First-principles data

Within r2SCAN+rVV10, Ba1 Te6 U1 [P2_1/c] is found to have a distance to the next valence band of its spin of 0.00 eV.